Formula & Space group & Case & Functional & D(E) averaged from about 0.4 eV below to about 0.4 eV above EF [states/eV per atom] \\
\hline
Ca2IrPt3Si4 & #115 & neutral N_i defect, 30-atom host supercell & HSE06 & 0.265 \\